{"compound": "bilayer Ruddlesden–Popper La3Ni2O7 (511) surface", "space_group": "Cmcm", "system": "terminated by 5 O, with La6Ni4O4 beneath", "method": "r²SCAN", "surface energy [J/m2]": 1.19}
{"compound": "X2-Lu2SiO5 (10-1) surface", "space_group": "C2/c", "system": "O-terminated, with O and Lu beneath, from the bulk band edges", "method": "HSE06", "electron affinity [eV]": 2.09}
{"compound": "monoclinic NaMoSbO5 (110) surface", "space_group": "P2_1/c", "system": "O-terminated, with O, O, Mo and MoSbO beneath", "method": "r²SCAN", "surface energy [J/m2]": 0.39}
{"compound": "cubic CaF2", "space_group": "Fm-3m", "system": "fluorine divacancy (V(F)–V(F))", "method": "PBE0", "transition level above valence band (+2/+1) [eV]": 6.92, "transition level above valence band (+1/0) [eV]": 7.89, "transition level above valence band (0/-1) [eV]": 8.94}
{"compound": "Fe3Ir", "space_group": "Fm-3m", "system": "(110) surface, ending in Fe3Ir over Fe3Ir", "method": "r²SCAN", "work function [eV]": 4.90}
{"compound": "Cu2ZnSiS4", "space_group": "Pc", "system": "Li on Zn's site", "method": "HSE06", "transition level above valence band (0/-1) [eV]": 0.17, "transition level below conduction band (0/-1) [eV]": 2.88}
{"compound": "4H-SiC", "system": "interstitial Be diffusion, 2+ charge state", "method": "CCSD(T) embedded in RPA+", "remark": "this method missed its lab check", "migration barrier (within the (0 0 1) plane) [eV]": 2.00}
{"compound": "cubic perovskite BaVO3 (100) surface", "system": "terminated by a half layer of VO2, with BaO beneath", "method": "r²SCAN", "tensile surface stress averaged over directions [N/m]": 1.4}
{"compound": "orthorhombic Nb2PS10", "space_group": "P2_12_12", "system": "Nb vacancy, crystallographic site 4c, frac. coords. [0.21, 0.75, 0.43]", "method": "r2SCAN+rVV10 with HSE06 band edges", "remark": "further charges may be stable", "emission width at 300 K (electron capture at charge 0) [eV]": 0.43}
{"compound": "hexagonal Rb3V2Br9 (10-11) surface", "space_group": "P6_3/mmc", "system": "Br-terminated, with Rb beneath", "method": "r2SCAN+U+rVV10", "outer atoms move out from slab middle (Br) [Å]": -0.03}
{"compound": "monoclinic YSeF", "space_group": "P2_1/m", "system": "Mg dopant on an Y site, 2e Wyckoff site, (x, y, z) = (0.54, 0.25, 0.37)", "method": "r2SCAN with HSE06 band edges", "remark": "further charges may be stable", "unpaired electrons (charge 0)": 1, "unpaired electrons (charge -1)": 0.00}
{"compound": "anatase TiO2", "system": "vacancy-mediated Hf diffusion on the Ti sublattice, 4- charge state", "method": "HSE06", "remark": "The r2SCAN search in 216 sites also met a path whose top is at only about 2.3 eV; this method missed its lab check", "migration barrier (within the (1 0 -1) plane) [eV]": 2.83}
{"compound": "beta-Li3TiF6 (310) surface", "system": "Li-terminated, with Li2F3, 3 F, Li and LiF2 beneath", "method": "r2SCAN+U", "moment within spheres of topmost atoms (Ti) [μB]": 0.69}
{"compound": "orthorhombic Ho3FeB7 (001) surface", "space_group": "Cmcm", "system": "Ho-terminated, with B beneath and, on the other side, B-terminated, with B and HoFeB beneath", "method": "r²SCAN", "mean surface energy [J/m²]": 2.47, "mean tensile surface stress averaged over directions [N/m]": 1.9}
{"compound": "monoclinic GeSeS", "space_group": "P2_1/c", "system": "Dy dopant on a Ge site", "method": "r2SCAN+rVV10 with HSE06 band edges", "remark": "4f levels left out", "transition level above valence band (+1/0) [eV]": 0.85, "transition level below conduction band (+1/0) [eV]": 1.76, "transition level above valence band (0/-1) [eV]": 0.89, "transition level below conduction band (0/-1) [eV]": 1.73}
{"compound": "hexagonal SrAg5 (10-10) surface", "space_group": "P6/mmm", "system": "terminated by a half layer of Ag, with 2 Ag beneath and, on the other side, terminated by a half layer of Ag, with SrAg beneath", "method": "r²SCAN", "mean surface energy [J/m²]": 0.87, "mean tensile surface stress averaged over directions [N/m]": 0.5}